Computed values

Crystal & System & Theory & Result \\
\hline
clean Ge(001)-2×1, strained by +1.5% in its plane & reaction SiH2Cl2(g) → SiHCl2* + H* (dissociative adsorption) at the two atoms of one dimer (bare Ge and bare Ge), 2.64 nm² cell & r2SCAN+rVV10 & R(Si-Ge) in the transition-state geometry, new bond 2.69 Å; R(H-Ge) in the transition-state geometry, new bond 1.77 Å; transition-state interatomic distance of the Si–H bond broken in the reaction 1.64 Å; lower bound on ν$_{imag}$ at the transition state 75 cm-1 \\
otherwise H-covered Si(001)-2×1 with rebonded SB steps & reaction SiH2Cl2(g) → SiH2Cl* + Cl* (dissociative adsorption) at two neighbouring rebonded atoms at a step's foot (bare Ge and bare Ge), 4.73 nm² cell & r2SCAN+rVV10 & R(Si-Ge) in the transition-state geometry, new bond 2.60 Å; R(Cl-Ge) in the transition-state geometry, new bond 2.46 Å; transition-state interatomic distance of the Si–Cl bond broken in the reaction 2.28 Å; lower bound on ν$_{imag}$ at the transition state 88 cm-1 \\